DFT results

A Si vacancy defect in tetragonal Ga$_{2}$SiSe (space group I-42d) (growth conditions giving the lowest defect formation energy) was studied in r2SCAN with HSE06 band edges (remark: further charges may be stable), where its ΔE$_{f}$(q = +2) with the Fermi energy at the VBM equals 1.52 eV, its ΔE$_{f}$(q = +1) with the Fermi energy at the VBM equals 1.92 eV, its ΔE$_{f}$(q = 0) with the Fermi energy at the VBM equals 2.35 eV, its ΔE$_{f}$(q = -1) with the Fermi energy at the VBM equals 2.79 eV and its ΔE$_{f}$(q = -2) with the Fermi energy at the VBM equals 3.52 eV.